{"formula": "bare Si(100), with buckled dimers (p(2×2))", "case": "reaction SiH3Cl → SiH3* + Cl*, 1.18 nm² cell", "xc": "r²SCAN+rVV10", "Si-Si distance at the transition state (a bond that the reaction forms) [Å]": 2.92, "Cl-Si distance at the transition state (a bond that the reaction forms) [Å]": 2.32, "Si-Cl distance at the transition state (a bond that the reaction breaks) [Å]": 2.23, "lower bound on the transition state's imaginary frequency [cm-1]": 126, "zero-point correction to the transition-state energy (relative to the separated reactants) [eV]": 0.01}